Cs2Ag2Cu2TaVTe8 [P2] by r2SCAN+rVV10 -> K_0 17 GPa